First-principles data

## BeCu2GeTe4 [I-4], neutral Ge interstitial (Ge_i), 40-atom host supercell
r2SCAN0 results
remark: doubtful
theoretical max. energy gap near EF: 1.387 eV

## Li2TiF6 (lithium hexafluorotitanate) [P-31m], O substitutional on F (O_F), 16.7% O substitution
OFR2 results
total magnetic moment per cell: 1 μ_B
maximum site-projected spin moment: 0.735 μ_B

## Hf3RhPd2Al3, (10-10)-cut slab, thickness ≈ 12 Å, indices referred to the ordered cell, Pt substituted for the outermost Pd
DFT (PBEsol) results
work function: 4.14 eV

## Mg12InSn3 [P4/mmm], neutral Mg-site vacancy (V_Mg) (site 5 of 5), 32-atom simulation cell, with respect to the elemental phases
PET-OMat-S (machine-learned potential) results
formation energy E_f: 0.58 eV